Computed values

Task: estimate the LAK result for TiW₂CN₂ (space group #156) (remark: doubtful: it includes the strain energy of another functional's geometry).
Answer: formation energy -0.58 eV/atom

Q: What does r2SCAN+SOC give for CaPdZnGa (space group #160)?
A: The formation energy is -0.57 eV/atom.